{"compound": "hexagonal GeO₂", "system": "point defect In_Ge, in the growth that favours it most, with chemical potentials relative to the elements of -3.2 eV for In and -3.08 eV for Ge", "method": "r²SCAN with HSE06 band edges + a polaron self-interaction correction", "remark": "not converged with the cell's size; not checked against measurements", "ΔEf(q = 0) with the Fermi energy at the VBM [eV]": 3.07}
{"compound": "zinc-blende CdS", "system": "point defect Fe_Cd, in the growth that favours it most, with chemical potentials relative to the elements of 0 eV for Fe and -0.5 eV for Cd", "method": "r²SCAN with HSE06 band edges", "remark": "not checked against measurements", "ΔEf(q = +1) with the Fermi energy at the VBM [eV]": -0.87, "ΔEf(q = 0) with the Fermi energy at the VBM [eV]": 0.32, "ΔEf(q = -1) with the Fermi energy at the VBM [eV]": 3.08, "energy of defect formation with the Fermi level at the gap centre [eV]": 0.18}
{"compound": "1T-HfS₂", "system": "point defect P_Hf, in the growth that favours it most, with chemical potentials relative to the elements of 0 eV for P and -4.62 eV for Hf", "method": "r²SCAN+rVV10 with HSE06 band edges", "remark": "not checked against measurements", "ΔEf(q = +1) with the Fermi energy at the VBM [eV]": 0.88, "ΔEf(q = -1) with the Fermi energy at the VBM [eV]": 2.14}
{"compound": "HfSiO4", "space_group": "I41/amd", "system": "interstitial Al, in the growth that favours it most, with chemical potentials relative to the elements of -1.29 eV for Al", "method": "r²SCAN with HSE06 band edges", "remark": "a lower state may be missing; not checked against measurements", "ΔEf(q = +2) with the Fermi energy at the VBM [eV]": -2.67, "ΔEf(q = +1) with the Fermi energy at the VBM [eV]": 1.22, "ΔEf(q = 0) with the Fermi energy at the VBM [eV]": 7.64, "ΔEf(q = -2) with the Fermi energy at the VBM [eV]": 19.37}
{"compound": "monoclinic Ga₂O₃", "system": "point defect Mgᵢ, in the growth that favours it most, with chemical potentials relative to the elements of -2.95 eV for Mg", "method": "r²SCAN with HSE06 band edges", "remark": "a lower state may be missing; not checked against measurements", "ΔEf(q = +2) with the Fermi energy at the VBM [eV]": -3.17, "energy of defect formation with the Fermi level at the gap centre [eV]": 1.02}
{"compound": "zinc-blende InAs", "space_group": "F-43m", "system": "Sc on In's site, in the growth that favours it most, with chemical potentials relative to the elements of -3.23 eV for Sc and -0.72 eV for In", "method": "r²SCAN+rVV10 with HSE06 band edges", "remark": "not checked against measurements", "ΔEf(q = 0) with the Fermi energy at the VBM [eV]": 1.29, "energy of defect formation with the Fermi level at the gap centre [eV]": 1.29}
{"compound": "ordered Sc₀.₁₂₅Al₀.₈₇₅N", "space_group": "#8", "system": "point defect Ni_Al, an ordered alloy, on the 2a site with 4 N neighbours at a mean 1.91 Å, with the pure elements as reservoirs", "method": "DFT-HSE06", "remark": "a hybrid suits this metal reservoir poorly; not checked against measurements", "ΔEf(q = -2) with the Fermi energy at the VBM [eV]": 11.01}
{"compound": "4H-SiC", "system": "point defect Au_C, on the 2b site with 4 Si neighbours at a mean 1.88 Å, in the growth that favours it most, with chemical potentials relative to the elements of -0.02 eV for Au and -0.59 eV for C", "method": "r²SCAN with HSE06 band edges", "remark": "not converged with the cell's size; not checked against measurements", "ΔEf(q = +2) with the Fermi energy at the VBM [eV]": 2.92, "ΔEf(q = +1) with the Fermi energy at the VBM [eV]": 4.65, "ΔEf(q = 0) with the Fermi energy at the VBM [eV]": 7.02, "ΔEf(q = -1) with the Fermi energy at the VBM [eV]": 9.97, "ΔEf(q = -2) with the Fermi energy at the VBM [eV]": 13.46, "energy of defect formation with the Fermi level at the gap centre [eV]": 6.06}
{"compound": "C", "space_group": "Fd-3m", "system": "Pb on C's site, with the pure elements as reservoirs", "method": "DFT-HSE06", "remark": "not checked against measurements", "ΔEf(q = +1) with the Fermi energy at the VBM [eV]": 16.86}
{"compound": "hexagonal CdSe", "system": "point defect Sb_Se, in the growth that favours it most, with chemical potentials relative to the elements of 0 eV for Sb and -1.29 eV for Se", "method": "r²SCAN+rVV10 with HSE06 band edges + a polaron self-interaction correction", "remark": "not checked against measurements", "ΔEf(q = 0) with the Fermi energy at the VBM [eV]": 1.20, "energy of defect formation with the Fermi level at the gap centre [eV]": 1.20}
{"compound": "tetragonal BaTiO3", "space_group": "P4mm", "system": "Ru on Ba's site, in the growth that favours it most, with chemical potentials relative to the elements of 0 eV for Ru and -5.08 eV for Ba", "method": "r²SCAN with HSE06 band edges", "remark": "the perfect host is probably unstable at 0 K; an unsure finite-size correction; not checked against measurements", "ΔEf(q = +6) with the Fermi energy at the VBM [eV]": -4.54}
{"compound": "CdTe", "system": "point defect Sn_Te, in the growth that favours it most, with chemical potentials relative to the elements of 0 eV for Sn and -1.03 eV for Te", "method": "r²SCAN+rVV10 with HSE06 band edges + a polaron self-interaction correction", "remark": "not checked against measurements", "ΔEf(q = -1) with the Fermi energy at the VBM [eV]": 2.87}
{"compound": "HfO₂", "space_group": "#137", "system": "point defect In_Hf, in the growth that favours it most, with chemical potentials relative to the elements of -2.98 eV for In and -9.07 eV for Hf", "method": "r²SCAN with HSE06 band edges", "remark": "not checked against measurements", "ΔEf(q = -1) with the Fermi energy at the VBM [eV]": 2.98, "ΔEf(q = -2) with the Fermi energy at the VBM [eV]": 8.59, "ΔEf(q = -3) with the Fermi energy at the VBM [eV]": 13.58, "energy of defect formation with the Fermi level at the gap centre [eV]": -0.21}
{"compound": "GaP", "system": "point defect Hᵢ, in the growth that favours it most, with chemical potentials relative to the elements of -0.71 eV for H", "method": "r²SCAN with HSE06 band edges", "remark": "not checked against measurements", "ΔEf(q = +1) with the Fermi energy at the VBM [eV]": 1.19, "ΔEf(q = -1) with the Fermi energy at the VBM [eV]": 3.74, "energy of defect formation with the Fermi level at the gap centre [eV]": 2.32}
{"compound": "ordered PbZr₀.₅Ti₀.₅O₃", "space_group": "#160", "system": "point defect C_O, on the 9b site with 1 Zr + 1 Ti + 1 Pb neighbours at a mean 2.19 Å, in the growth that favours it most, with chemical potentials relative to the elements of -0.09 eV for C and -2.49 eV for O", "method": "r²SCAN with HSE06 band edges", "remark": "not checked against measurements", "ΔEf(q = -1) with the Fermi energy at the VBM [eV]": 7.39, "ΔEf(q = -2) with the Fermi energy at the VBM [eV]": 9.12}
{"compound": "tetragonal PbTiO₃", "system": "point defect Crᵢ, in the growth that favours it most, with chemical potentials relative to the elements of -2.1 eV for Cr", "method": "r²SCAN with HSE06 band edges", "remark": "a lower state may be missing; not checked against measurements", "ΔEf(q = +3) with the Fermi energy at the VBM [eV]": -2.08, "ΔEf(q = +2) with the Fermi energy at the VBM [eV]": -1.16, "ΔEf(q = +1) with the Fermi energy at the VBM [eV]": 1.84, "energy of defect formation with the Fermi level at the gap centre [eV]": 1.89}
{"compound": "cubic Dy₂O₃", "system": "point defect C_O, with chemical potentials relative to the elements of 0 eV for C and 0 eV for O", "method": "r²SCAN with HSE06 band edges", "remark": "an unsure finite-size correction; the guest's 4f shell is frozen; not checked against measurements", "ΔEf(q = +4) with the Fermi energy at the VBM [eV]": -1.55}
{"compound": "α-GeSe", "space_group": "Pnma", "system": "Br on Se's site, in the growth that favours it most, with chemical potentials relative to the elements of -1.08 eV for Br and -0.45 eV for Se", "method": "r²SCAN+rVV10 with HSE06 band edges", "remark": "not checked against measurements", "ΔEf(q = +1) with the Fermi energy at the VBM [eV]": 0.34, "ΔEf(q = -1) with the Fermi energy at the VBM [eV]": 2.80, "energy of defect formation with the Fermi level at the gap centre [eV]": 1.02}
{"compound": "AlN", "system": "point defect S_N, in the growth that favours it most, with chemical potentials relative to the elements of -2.07 eV for S and -3.26 eV for N", "method": "r²SCAN with HSE06 band edges", "remark": "not converged with the cell's size; not checked against measurements", "ΔEf(q = +1) with the Fermi energy at the VBM [eV]": -1.66, "energy of defect formation with the Fermi level at the gap centre [eV]": 1.14}
{"compound": "GeSi3", "space_group": "P-4m2", "system": "Cu on Ge's site, an ordered alloy, in the growth that favours it most, with chemical potentials relative to the elements of -0.1 eV for Cu and 0 eV for Ge", "method": "r²SCAN with HSE06 band edges", "remark": "not checked against measurements", "ΔEf(q = 0) with the Fermi energy at the VBM [eV]": 2.39, "ΔEf(q = -1) with the Fermi energy at the VBM [eV]": 2.86, "ΔEf(q = -2) with the Fermi energy at the VBM [eV]": 3.76, "energy of defect formation with the Fermi level at the gap centre [eV]": 2.39}
{"compound": "AlAs", "system": "point defect C_As, in the growth that favours it most, with chemical potentials relative to the elements of 0 eV for C and -0.87 eV for As", "method": "r²SCAN with HSE06 band edges", "remark": "not checked against measurements", "ΔEf(q = -1) with the Fermi energy at the VBM [eV]": 2.19, "energy of defect formation with the Fermi level at the gap centre [eV]": 1.14}
{"compound": "rutile TiO2", "space_group": "P42/mnm", "system": "interstitial Cu, in the growth that favours it most, with chemical potentials relative to the elements of 0 eV for Cu", "method": "r²SCAN with HSE06 band edges", "remark": "a lower state may be missing; not checked against measurements", "ΔEf(q = +3) with the Fermi energy at the VBM [eV]": -3.91, "ΔEf(q = +2) with the Fermi energy at the VBM [eV]": -2.81, "ΔEf(q = +1) with the Fermi energy at the VBM [eV]": -0.62, "energy of defect formation with the Fermi level at the gap centre [eV]": 0.57}
{"compound": "YAG (Y₃Al₅O₁₂)", "system": "point defect Mo_Y, with the pure elements as reservoirs", "method": "DFT-HSE06", "remark": "a hybrid suits this metal reservoir poorly; not checked against measurements", "ΔEf(q = -1) with the Fermi energy at the VBM [eV]": 12.36}
{"compound": "GaAs", "system": "point defect Cl_As, in the growth that favours it most, with chemical potentials relative to the elements of -1.82 eV for Cl and -0.9 eV for As", "method": "r²SCAN with HSE06 band edges", "remark": "not checked against measurements", "ΔEf(q = +2) with the Fermi energy at the VBM [eV]": 0.41, "ΔEf(q = +1) with the Fermi energy at the VBM [eV]": 1.56, "ΔEf(q = 0) with the Fermi energy at the VBM [eV]": 2.47, "ΔEf(q = -1) with the Fermi energy at the VBM [eV]": 3.97, "ΔEf(q = -2) with the Fermi energy at the VBM [eV]": 5.68, "energy of defect formation with the Fermi level at the gap centre [eV]": 1.77}